crystal; symmetry; functional; result
tetragonal BiTa6O10(AsO4)5(001); #81; r2SCAN+rVV10; "semilocal ionisation energy 9.87 eV; semilocal electron affinity 7.91 eV"
monoclinic europium zirconium nitride Eu4ZrN4; #12; r2SCAN; "density 8.06 g/cm³; energy above competing phases 43 meV/atom; cohesive energy 5.05 eV/atom; states at Fermi level 0.93 per eV per atom"
monoclinic La2BC; #12; PBEsol; "density 5.53 g/cm³; energy above competing phases 27 meV/atom; states at Fermi level 0.68 per eV per atom"
orthorhombic strontium titanium oxide Sr3Ti4O11; #66; r2SCAN+U; "density 4.90 g/cm³; energy above competing phases 15 meV/atom"